Calculated properties

According to HSE, neutral gallium on the chromium site (GaCr) in MgCrGaS₄ (Imma, #74) (supercell size: 28 atoms) has a calculated largest energy gap near the Fermi level of 2.058 eV, a calculated HOMO-LUMO gap of 2.058 eV, a total spin magnetic moment of the cell of 9 Bohr magnetons and a highest spin magnetic moment among all atomic sites of 2.973 Bohr magnetons.